ordered VSe1.75S0.25 (space group P3m1, trigonal), spins ferromagnetic; r²SCAN+D3(BJ); V/N 20 A^3/atom
ordered MgTe0.5S2.5 (space group C2/c, monoclinic); r2SCAN; V/N 22 A^3/atom
Pt5Al3 (space group Pbam); BEEF-vdW; V/N 15 A^3/atom
Pd4Ag2ZnHg (space group P4/mmm, tetragonal); optB86b-vdW; V/N 16 A^3/atom
Ba2Mg6Si2Ge (space group Cm); r2SCAN; V/N 26 A^3/atom
ScNiBi2 (space group P4/nmm, tetragonal), at 2 GPa; PBEsol; V/N 21 A^3/atom
Ag4CuIn3 (space group P3m1, trigonal); PBEsol; V/N 18 A^3/atom
half-Heusler HfIrSb (space group F-43m, cubic); PBEsol; V/N 21 A^3/atom
CuAgC8As6 (space group Cm); rev-vdW-DF2; V/N 15 A^3/atom
LaTaP2 (space group R-3m, rhombohedral); PET-MAD-S 1.6 (machine-learned potential); V/N 21 A^3/atom
Sn2BiScSe2S3 (space group Cm, monoclinic), +3.6% biaxial strain in the (001) plane; PBEsol; V/N 27 A^3/atom
ditungsten pentoxide (space group C2/c, monoclinic), -3% biaxial strain in the (001) plane; r2SCAN; V/N 11 A^3/atom